Crystal	Symmetry	Theory	Result
La2Cu2O5	Pbam	DFT-r2SCAN	mean local plus induced spin moment per Cu atom 0.66 μB
FeF4	P212121	r²SCAN+U	mean local plus induced spin moment per Fe atom 4 μB
C14H10CoN8O2	C2/m	r²SCAN+rVV10	mean local plus induced spin moment per Co atom 3 μB
monoclinic Ca2InRuO6	#12	DFT-r2SCAN	mean local plus induced spin moment per Ru atom 3 μB
rhombohedral Hf2V3Cr	#166	DFT-r2SCAN	mean local plus induced spin moment per V atom 1.24 μB; mean local plus induced spin moment per Cr atom 1.72 μB
SrMnSbF	P4/nmm	DFT-r2SCAN	mean local plus induced spin moment per Mn atom 4.58 μB
cubic NbCoIrZn	#216	DFT-r2SCAN	mean local plus induced spin moment per Co atom 1.29 μB
monoclinic AgMnO2	#12	DFT-r2SCAN	mean local plus induced spin moment per Mn atom 3.93 μB
cubic NaFeIn2F6	#225	r²SCAN+U	mean local plus induced spin moment per Fe atom 5 μB
monoclinic Na3Ni2OsO6	#12	DFT-r2SCAN	mean local plus induced spin moment per Ni atom 1.89 μB; mean local plus induced spin moment per Os atom 2.78 μB
orthorhombic Ca4Mn2O7	#64	DFT-r2SCAN	mean local plus induced spin moment per Mn atom 3.79 μB
tetragonal Cu[B(OH)4]Cl	#85	r²SCAN+U	mean local plus induced spin moment per Cu atom 1 μB